Simulation summary

PBE predicts that NbSi2 (Fm-3m, no. 225) has a structural energy difference relative to the P6422 form of 911.3 meV atom⁻¹. PBEsol predicts that fluorite TiO2 (Fm-3m, no. 225) (remark: doubtful) has a structural energy difference relative to the P6422 form of 124.2 meV atom⁻¹.